First-principles data

At the r2SCAN level, monoclinic CuScW2O8 (space group C2/c, #15) shows an energy of formation of -2.43 eV per atom.
At the LAK level, triclinic ordered CsSbS0.5Se1.5 (space group P1, #1) shows an energy of formation of -0.84 eV per atom.
According to PBEsol, Cd6S2Te3Se (space group Cm) has an energy of formation of -0.46 eV per atom.
According to r2SCAN, rhombohedral Zr2CrN (space group R-3m, #166) has an energy of formation of -0.75 eV per atom.
At the optPBE-vdW level, monoclinic ordered CsBeBr0.5Cl2.5 (space group Cm, #8) shows an energy of formation of -1.92 eV per atom.
At the AM05 level, CdHg4Se2Te3 (space group R3m) shows an energy of formation of -0.23 eV per atom.
At the PBEsol level, tetragonal HfGaAl2 (space group P4/mmm, #123) shows an energy of formation of -0.39 eV per atom.
At the SG4 level, trigonal ordered Cd0.2Zn0.8Te (space group P3m1, #156) (remark: doubtful: it includes the strain energy of another functional's geometry) shows an energy of formation of -0.33 eV per atom.
At the PET-OMat-S (machine-learned potential) level, monoclinic Al4N3Sb (space group Pm, #6) shows an energy of formation of -0.73 eV per atom.
At the r2SCAN level, ScSbTe (space group P4/nmm) shows an energy of formation of -0.92 eV per atom.
According to PET-OMat-S (machine-learned potential), cubic ZrRuIrAl (space group F-43m, #216) has an energy of formation of -0.88 eV per atom.
According to LDA, monoclinic Sc3BrCl2I6 (space group Cm, #8) (remark: doubtful: it includes the strain energy of another functional's geometry) has an energy of formation of -1.58 eV per atom.